We ran r2SCAN on Sc2ZrTaN4 (P2/m) (+2.25% uniaxial strain along [001], other dimensions held) and found that its electronic DOS in a window of about ±0.2 eV centered on the Fermi energy is 0.274 states/eV per atom, its energy difference ΔE with respect to the unstrained lattice is 7.801 meV/atom and its uniaxial stress (tension positive) is 9.997 GPa.

We ran vdW-DF on Ta2Si (ditantalum silicide) (I4/mmm) and found that its electronic DOS in a window of about ±0.2 eV centered on the Fermi energy is 0.520 states/eV per atom and its Fermi-surface average of vF is 5.090 10⁵ m/s.

We ran r2SCAN on Zr3NiO (Cmcm) (+2.25% biaxial (010) strain at constant perpendicular cell length) (remark: doubtful: the average over energy may be far from the value at the Fermi level itself, and can even change the other way) and found that its electronic DOS in a window of about ±0.2 eV centered on the Fermi energy is 0.679 states/eV per atom.

When HfN (hafnium nitride) (P6_3/mmc) ([0001] axis strained by -2.25%, remaining dimensions unchanged) is calculated with r2SCAN+rVV10, the electronic DOS in a window of about ±0.2 eV centered on the Fermi energy is 0.228 states/eV per atom, the energy difference ΔE with respect to the unstrained lattice is 11.17 meV/atom and the uniaxial stress (tension positive) is -14.27 GPa.